First-principles data

r2SCAN run on Mg₂O(SO₄) (C2/m) finished: E_f = -2.29 eV per atom
r2SCAN run on MnCu₂Ag (Fm-3m) finished: E_f = 0.08 eV per atom
r2SCAN+rVV10 run on NaSbI₄ (P2/c) finished: E_f = -0.73 eV per atom
r2SCAN run on Co₂Ga (Cmcm) finished: E_f = 0.01 eV per atom
r2SCAN+U run on NiGeO₂ (P2₁/c) finished: E_f = -1.16 eV per atom
r2SCAN run on HfTa₃Si₂ (Fmm2) finished: E_f = -0.64 eV per atom
r2SCAN+U run on Ni₂V₄O₉ (Cc) finished: E_f = -2.15 eV per atom
HSE06 run on Sr₂Sn (Pnma) finished: E_f = -0.69 eV per atom
r2SCAN run on NaTl₂InF₆ (Fm-3m) finished: E_f = -2.55 eV per atom
r2SCAN run on Y₃CuO (Cmcm) finished: E_f = -1.35 eV per atom
HSE06 run on SmCrTeO₆ (P-31c) finished: E_f = -2.21 eV per atom
r2SCAN+U run on CaMnSiO4 (Pnma) finished: E_f = -2.99 eV per atom
r2SCAN run on Fe4Al3Ge (Pmmm) finished: E_f = -0.14 eV per atom
r2SCAN run on Th2CuB10 (Pbam) finished: E_f = -0.55 eV per atom
r2SCAN run on tricalcium magnesium disilicate (Ca₃MgSi₂O₈) (P2₁/c) finished: E_f = -3.25 eV per atom [measured: formation enthalpy = -4567.7 kJ/mol (merwinite, 298 K)]
r2SCAN run on Tc2Si (I4/mmm) finished: E_f = -0.43 eV per atom
r2SCAN+rVV10 run on ordered AlSb₀.₅As₀.₅ (I-42d) finished: E_f = -0.40 eV per atom
OFR2 run on alpha-dicobalt silicide finished: E_f = -0.42 eV per atom [measured: formation enthalpy = -27.6 kcal/mol (Co2Si type, orthorhombic)]
r2SCAN+rVV10 run on wurtzite InP (P63mc) finished: E_f = -0.35 eV per atom [measured: InP (F-43m): formation enthalpy = -88.7 kJ/mol (298 K)]
r2SCAN+rVV10 run on Pd4SnSi (Pnma) finished: E_f = -0.64 eV per atom
optB86b-vdW run on PdSeI₂ (P-1) finished: E_f = -0.17 eV per atom
r2SCAN run on Co5O8 (F-43m) finished: E_f = -1.22 eV per atom
r2SCANh run on CaV₂O₅ (Pmmn) finished: E_f = -2.99 eV per atom
r2SCAN run on VFe (Pm-3m) finished: E_f = -0.06 eV per atom